First-principles data

Compound & System & Functional & Remark & Integrated IR absorption intensity per cell, polarised along the surface normal [km/mol] \\
\hline
hydroxylated α-cristobalite SiO2(101) (single silanols, 4.9 OH/nm²) & band of the bend of OH bonded to Hf and Si (mixed with the Hf-O stretch of OH bonded to Hf; the lower in wavenumber of 2 such; one mode per cell) at the reacting site after the step O-Hf(C5H5)(OH)2* + H2O → O-Hf(OH)3* + CpH (earlier: HfCp(NMe2)3 binds at O-H and loses NMe2 as HNMe2, then H2O replaces the grafted group's NMe2 with OH, releasing HNMe2 (twice)), supercell cross-section 1.6 nm² & rev-vdW-DF2 & not checked against measurements; the product may have lower forms; less sure, as it couples to atoms that were held & 3.2 \\